Within B3LYP-D4/C-PCM, the aqueous cleavage of the Ge-H bond of GeH(GeH3)2-H (a cluster model of germanium) by water (helped by ethylenediamine) (3 further explicit waters, etchant at 1 mol/L, associative path) (remark: this method missed its lab check; rough, as its top isn't a saddle; ωB97M-V's barriers for Ge and SiGe are far above those from measured etch rates) is found to have a Gibbs free energy increase at 25 °C between the two points that define the ωB97M-V barrier of 168.1 kJ/mol.